OH-terminated amorphous SiO2 (4.1 OH nm⁻²), reaction O-H* + RuCpEt(CO)2 → O-RuEt(CO)2* + CpH (RuCpEt(CO)2 = dicarbonyl(cyclopentadienyl)(ethyl)ruthenium) at a full inhibitor layer of (dimethylamino)trimethylsilane (bound by SiMe3(NMe2) + H* → SiC3H9* + C2H7N; 2.8 per nm²), less one molecule per cell,, lateral cell area 1.45 nm², under 10 Pa of gas; transition-state theory on r2SCAN+rVV10 (remark: not checked against measurements; one patch of a glass that a learned potential made; the slab has a lower form; with estimated vibrations); log10 of the net rate per site in s⁻¹ at 150 °C, ignoring competing reactions -15.4; log10 of the net rate per site in s⁻¹ at 250 °C, ignoring competing reactions -12.1; log10 of the net rate per site in s⁻¹ at 350 °C, ignoring competing reactions -10.0